When CaFeSiO₅ (C2/c, #15) (element: O) is calculated with r2SCAN meta-GGA, the surface oxygen vacancy formation energy is 0.62 eV.

We ran r²SCAN+U on FeTi4Sn3O16 (Cmmm) and found that its surface oxygen vacancy formation energy is -0.26 eV.

We ran r2SCAN meta-GGA on TiTaVO7 (P213) (element: O) and found that its surface oxygen vacancy formation energy is 3.52 eV.

When KBa5BiZn3Ge5O21 (P21) (element: O, face: (0 0 1)) is calculated with r2SCAN meta-GGA, the surface oxygen vacancy formation energy is 1.84 eV.

We ran r²SCAN+U on FeAsO₄ (P3₁21, #152) (element: O) and found that its surface oxygen vacancy formation energy is 0.92 eV.

We ran r2SCAN meta-GGA on PbZn₂O₄ (Cmmm, #65) (element: O) and found that its surface oxygen vacancy formation energy is 2.15 eV.

When CaFeO₄ (I4₁/amd, #141) (element: O) is calculated with r²SCAN+U, the surface oxygen vacancy formation energy is 0.38 eV.

We ran r²SCAN+U with 3 eV on Cr on Mg₅Cr₇O₁₆ (C222₁, #20) (element: O, u: Cr 3) and found that its surface oxygen vacancy formation energy is 2.12 eV.